crystal  symmetry  system  theory  remark  result
fluorinated β-Ga2O3(010), with 11.6 F per nm²  -  reaction Ga(CH3COO)2* + F* → Ga vacancy + GaF(CH3COO)2(g) at a top Ga atom (originally bonded to 3 F and 2 O), 1.37 nm² cell  r2SCAN+rVV10  not checked against measurements; a state may be metastable; the surface is metastable, as it has a lower form  energy cost of releasing the etch product from the surface into the gas phase 6.07 eV
S at the (10-12)[1-210] symmetric tilt grain boundary of hcp Ru  -  substituting for Ru 1.1 Å from the boundary plane, one solute atom per 0.69 nm²  r2SCAN  this method missed its lab check  impurity segregation energy with respect to the substitutional position in bulk Ru (negative = attractive) -0.58 eV
amorphous Si3N4 with 4.3 NH2 and 4.3 NH per nm²  -  reaction Mo(CO)6 → MoC6O6(NH2)* (in which the surface's Si-N bond parts, with what it took from the surface in brackets) at a full inhibitor layer of methanesulfonic acid (bound by MeSO3H + NH2* → CH3SO3* + NH3; 3.4 per nm²), 1.16 nm² cell, gas at 10 Pa  transition-state theory on optB88-vdW//r2SCAN+rVV10  not checked against measurements; an unconfirmed saddle; its edge-sharing tetrahedra may be unusually reactive; one patch of a glass that a learned potential made; the slab has a lower form; with estimated vibrations  log10 k_fwd (k_fwd in s⁻¹, adsorbed reactant) at 250 °C -11.6
tetragonal RhLi4H4  I4/m  r2SCAN structure  r2SCAN + Boltzmann transport with a constant mean free path  this method missed its lab check  Hall carrier density at 295 K from the absolute value of the average Hall coefficient 1.88 ×10²² cm⁻³; μH/λ at 295 K (mean free path λ in nm) 1.63 cm2/V·s
dissociation step *MoO(OH)Cl2 → *MoOCl2 + *OH on the (110) facet of Mo  -  -  RPBE//rev-vdW-DF2  this method puts whole depositions too far uphill  reaction energy with each species adsorbed separately -0.45 eV
Ta(OEt)5 adsorbed on bare Cu(111)  -  coverage 0.67 per nm², intact  r2SCAN+rVV10  -  surface preparation energy (distortion to the adsorption geometry) 0.11 eV; adsorbate distortion energy 1.11 eV; interaction energy of the deformed adsorbate and surface -3.03 eV; E_ads,nl (nonlocal dispersion part of the adsorption energy) -1.18 eV
an interstitial N2 molecule in amorphous In-Ga-Zn oxide (In:Ga:Zn = 2:2:1)  -  Fermi level at the conduction band minimum, against N2 gas  DD-PBE0  a learned potential made the glass; not checked against measurements; without dispersion  standard deviation among sites neighboring voids of the formation energy of the defect with charge 0 0.54 eV
GaN  -  boron on the gallium site neighboring a vacant nitrogen site, charge +1, atom: B with 3 N at 1.53 Å, part of the defect  r2SCAN ΔSCF  such values missed their lab check, which had only other elements  B 1s XPS chemical shift vs. B on the Ga site (q = 0) 0.37 eV; initial-state component of the B 1s XPS chemical shift, referenced to boron substituting for gallium in the 0 charge state 0.34 eV; final-state screening term in ΔEB(B 1s) relative to B_Ga(q = 0) 0.03 eV
clean (110) surface of tantalum  -  S atom (in C2H5S; bonded to C, and to 4 Ta of the surface) of reacted EtSH (split into C2H5S (on Ta) and H (on Ta)), coverage 0.81 per nm²  r2SCAN on r2SCAN+rVV10 geometries  other products may be lower  ground-state q_Bader(S) -0.89 e; Q_Bader of S (final state, incl. core-hole charge) -0.73 e; extra electrons in the adsorbate's Bader volumes with the core hole relative to the ground state (overestimate of charge transfer) 0.68
cubic W  Pm-3n  interstitial oxygen (O_i) diffusion  r2SCAN  this method missed its lab check on diffusivities  migration barrier for 3D diffusion without ZPE correction 1.20 eV; 3D migration energy barrier Em with zero-point correction 1.17 eV
interstitial C near the interface of SiO2 on 4H-SiC(11-20)  -  4.7 Å into the amorphous SiO2 from interface 1, bonded to 2 O + 1 Si at charge +2, bonded to 1 O + 2 Si at charge -2  HSE06  one site in one model  integrated spin density in charge state -1 1 μ_B; minimum bond length at the C atom (C–O bond), charge state -1 1.355 Å; IAO charge of the C atom, charge state -1 -0.47 e; largest Hirshfeld atomic magnetic moment, on C, in charge state -1 0.58 μ_B
a-In-Ga-O (cation ratio In:Ga = 1:1)  -  In atom (neighbours O at 2.09, 2.10, 2.19 and 2.19 Å; H at 1.79 Å; nearest metal In at 3.25 Å; 1.79 Å from the defect) at an O vacancy holding one H (charge -1; as H on metal; the missing O was bonded to 3 In; nearest metals In at 1.7 Å, In at 1.9 Å, In at 2.4 Å, Ga at 3.4 Å and In at 3.4 Å)  LAK on r2SCAN geometries  such values missed their lab check, which had only other elements; a learned potential made the glass; metals trap two of the electrons, and in HSE06 such forms are almost never as stable as charge +1  ¹¹⁵In NQCC (C_Q) -267 MHz; EFG asymmetry parameter η 0.45
Al-doped rutile TiO2 with 2 Al replacing Ti and 1 O vacancy per 16 formula units  -  lowest arrangement found, (001) film at +1% biaxial strain, space group Cm, the ideal rutile cell's axes a ≤ b, single domain at 0 K and fixed strain  PBEsol  the same calculation in r2SCAN+rVV10 missed its lab check; the rutile cell can't hold a distortion that may lower it; functionals disagree over twofold along one direction; functionals disagree on whether it's polar; the cell is polar, so this may be a frozen ferroelectric's response; undoped rutile TiO2 comes out much too soft  mean zero-frequency dielectric permittivity ε(0) 157; static dielectric constant εs normal to the film plane 167; static dielectric constant ε0 in the a direction 152; static dielectric tensor component εbb 152; c-axis static dielectric constant 167
isolated slab with 6 metal-atom layers built from bulk ferroelectric Pca21 HfO2 in the (001) orientation  -  polar axis c, 1×2 cell, with 2 × (OH⁻ added on the positive face and H⁺ added on the negative face), doped with 2 La for Hf and 1 O vacancy per 52 Å² cell, dopants in the middle layers  PBEsol on r2SCAN+rVV10 geometries  not checked against measurements; the doped film is only metastable; sensitive to the arrangement of H; its sign can depend on which middle layer the dopants took  vacuum-level step change ΔΔE_vac (doped minus undoped, positive minus negative side of the polarisation) -1.44 eV
gas-phase reaction Sn(tBu)(NMe2)3 → Sn(NMe2)3 + tBu  -  -  CCSD(T)//PBE0-D3(BJ)  -  bond dissociation enthalpy (BDE) at 298 K 229.5 kJ mol⁻¹
HexSH adsorbed on α-cristobalite SiO2(101) with 4.9 single silanols per nm²  -  coverage 0.61 per nm², intact  HSE06-D3//r2SCAN+rVV10  the same calculation in r2SCAN+rVV10 missed its lab check  adsorption energy, defined as E(adsorbate/surface) − E(surface) − E(free adsorbate) -0.90 eV